Computed values

- Fe dissolved interstitially in a-SiCN:H with 39% H, total charge -1, E$_F$ halfway between the band edges, sample mean over cells with the metal at each cell's lowest-energy site: DD-PBE0 on r2SCAN geometries (remark: not checked against measurements; the glass is a bond-switching model) solution energy (atomic Fe reference) -0.77 eV
- surface obtained by adding 4.6 O atoms per nm² to bare Cu(111), recoil ejection of Cu from the surface, single MD trajectory, 6.947 eV outward normal recoil of Cu (9 Cu-Cu, 1 Cu-O surface bonds, depth 1.10 Å below the top atom), cell area 0.66 nm², 0 K: r2SCAN molecular dynamics ΔE$_{pot}$ at 13.01 fs 0.54 eV, ΔE$_{pot}$ at 23.59 fs 0.78 eV, ΔE$_{pot}$ at 36.99 fs 1.89 eV, ΔE$_{pot}$ at 49.1 fs 2.78 eV, ΔE$_{pot}$ at 65.36 fs 3.60 eV, ΔE$_{pot}$ at 83.3 fs 4.15 eV
- TS of the ligand exchange TiBr$_4$(g) + TiCl$_4$(g) → TiBr$_3$Cl(g) + TiBrCl$_3$(g), singlet PES, step 1/2: ωB97X-D3(BJ) d(Ti–Br) for the bond formed by the reaction 3.05 angstrom, Ti–Br Mayer BO (bond made in the reaction) 0.22
- amorphous gallium zinc oxide with an atomic Ga:Zn ratio of 1:1, Zn atom (neighbours O at 1.89, 2.02, 2.06 and 2.15 Å; nearest metal Ga at 2.80 Å; 2.44 Å from the defect) at interstitial H (charge +1; as a hydroxyl; nearest metals Zn at 2.4 Å, Zn at 2.5 Å, Zn at 2.5 Å, Ga at 3.0 Å and Zn at 3.0 Å): LAK ΔSCF on r2SCAN geometries (remark: not checked against measurements; a learned potential made the glass; without the cell's charged background, about 0.2 eV higher per unit of positive charge) ΔBE(Zn 2p) relative to the Zn mean in the defect-free film 0.59 eV
- α-aluminum oxide (R$\bar{3}$c, no. 167), sodium replacing aluminum (Na$_{\mathrm{Al}}$), charge -1, spin 1/2, about C1 symmetry, nucleus: Al with 6 O at 1.81 to 2.04 Å, 1.88 Å from the atom with the most spin: r2SCAN on HSE06 geometries (remark: the isotropic part lacks core polarization) isotropic component of the aluminum-27 hyperfine interaction -21.0 MHz, ²⁷Al dipolar hyperfine coupling b (A$_∥$ = a$_{iso}$ + 2b) 0.63 MHz
- Ni$_2$Al$_3$ intermetallic (P$\bar{3}$m1, no. 164), Ti solute, chemical potentials bounded by the elemental phases or spontaneous vacancy formation, competing compounds not considered: optB86b-vdW on r2SCAN geometries (remark: the same calculation in r2SCAN missed its lab check; this route is in doubt) Q (V_Ni mechanism, equilibrium, Ni-rich, from the most stable site) 6.22 eV, equilibrium activation energy Q for diffusion via Al vacancies in the Ni-rich limit, measured from its lowest-energy site 2.47 eV, equilibrium activation energy Q for diffusion via Ni vacancies in the Al-rich limit, measured from its lowest-energy site 2.10 eV, Q (V_Al mechanism, equilibrium, Al-rich, from the most stable site) 3.49 eV
- hydroxylated rutile SnO$_2$(110) with 4.7 terminal OH and 4.7 bridging OH per nm², reaction O-Sn(NMe2)3* + O3 → O-Sn(NMe2)2(NMeCH2-OOOH)* (oxidant's insertion; following O-H* + Sn(NMe2)4 → O-Sn(NMe2)3* + HNMe2; the grafted Sn is bonded to one O and one OH of the surface), lateral cell area of 1.29 nm²: r2SCAN+rVV10 (remark: sensitive to the slab's thickness; the starting surface has a lower form) d(C-O) of the new bond, product 1.48 angstrom, d(H-O) of the new bond, product 1.00 angstrom
- hexagonal La2O3 (P-3m1), Hf on La's site next to a vacancy of La, charge -3, spin 1/2, about C1 symmetry, nucleus: La with 7 O at 2.32 to 2.76 Å, 6.77 Å from the atom with the most spin: HSE06 (remark: not fully relaxed; probably depends on the cell's size; the isotropic part lacks core polarization) smallest-magnitude principal value of the ¹³⁹La hyperfine tensor 21.1 MHz, lanthanum-139 principal hyperfine constant A$_2$ (second largest in magnitude) 22.0 MHz, largest-magnitude principal value of the ¹³⁹La hyperfine tensor 22.4 MHz
- β-Si$_3$N$_4$(0001) carrying 6.0 F nm⁻² and 6.0 NH nm⁻², C atom (in C2H6N; bonded to 3 H and N; one of 2 alike) of reacted Zr(NMe2)4 (split into C6H18FN3Zr (with F from the slab, with no bond to the surface) and C2H6N (on Si)), coverage = 0.67/nm2: HSE06 ΔSCF on r2SCAN+rVV10 geometries (remark: not checked against measurements; other products may be lower) C 1s XPS binding-energy shift referenced to the 8-atom mean for C bonded to 3 H and N in gaseous Zr[N(CH3)2]4 -0.07 eV
- wet-etch step in which H$_3$PO$_4$ in water breaks the Si-O bond of the SiO$_2$ cluster model Si(OH)$_3$-OSi(OH)$_3$, 4 added explicit waters, c(etchant) = 1 mol/L, along the associative path: LC-ωPBE-D3(BJ)/SMD//B3LYP-D4 (remark: this method missed its lab check; the change with temperature is unreliable) common logarithm of the transition-state theory (TST) rate per bond per second in 1 molar etchant at 80 °C 0.8, common logarithm of the transition-state theory (TST) rate per bond per second in 1 molar etchant at 160 °C 0.8
- crystalline GaP (F-43m) containing 6.25 Sn_Ga impurities per hundred Ga sites (1.5×10²¹ cm⁻³), neutral dopants arranged periodically, fixed undoped r2SCAN cell, without spin-orbit interaction: r2SCAN (remark: not checked against measurements; the sampled k-points may miss some valleys) E$_F$ − E$_C$ (undoped host with the same number of electrons in jellium) 0.313 eV
- tantalum disilicide (P6$_2$22, no. 180), oxygen trapped by the tantalum vacancy, O coordinated by 3 Si: PBEsol on rescaled r2SCAN geometries (remark: not checked against measurements) binding energy of interstitial oxygen to the vacancy excluding ZPE (positive for attraction) 1.79 eV, E$_b$(O–vacancy) for interstitial O (positive = bound, incl. r²SCAN ZPE) 1.80 eV
- the gas-phase dissociative ionization e⁻ + S(NMe2)2 → S(NMe2) + NMe2⁺ (rearranged) + 2 e⁻: CCSD(T)//ωB97X-D3(BJ) (remark: not checked against measurements) thermochemical onset at 0 K 7.85 eV
- reactant complex of the gas-phase abstraction Cu(Me-amd) + CH3 → Cu(CH3NC(CH2)NCH3) + CH4, doublet; Me-amd: N,N'-dimethylacetamidinate: ωB97M-V//ωB97X-D3(BJ) (remark: not checked against measurements) enthalpy minus the summed enthalpies of the isolated reactants, all at 298 K -105.2 kJ mol⁻¹
- dimerized Si(100) (2×1) fully covered by OH/H pairs, one per dimer, with the OH groups in line along one side of the row, F atom (bonded to Ta; F-Ta 1.90 Å; one of 4 alike) of intact adsorbed TaF5, coverage = 0.85/nm2: r2SCAN ΔSCF on r2SCAN+rVV10 geometries (remark: its lab check passed, but had no case like this; the surface is metastable, as it has a lower form) F 1s BE (vs. E$_{vac}$ of the adsorbate-free surface, one-point calibration to experiment) 689.86 eV
- HfZrO4 (Pc), F on O's site next to Y on Hf's site, polar orthorhombic phase, Hf and Zr in alternate (001) planes, charge -2, on the O site with 2 Zr at 2.04 to 2.16 Å and 1 Hf at 2.13 Å: r2SCAN Bader atomic charge at a single Hf site (distance to defect centre: 5.3 Å) 2.37 e, Bader atomic charge at a single Zr site (distance to defect centre: 5.7 Å) 2.55 e